Calculated properties

Co₂MnPd (P3m1) was studied in DFT (PBEsol), where its magnetic moment per atom equals 1.78 μ_B/atom.
Within HSE06+D3(BJ), Se₃SnTeV (Pm) (keeping the VPtSe₃Te lattice) is found to have a computed band gap of 0.00 eV.